First-principles data

r²SCAN gives CuBiTe [C2/c, no. 15] a mean bond length between the Cu site and its 6 nearest neighbours of 2.810 angstrom.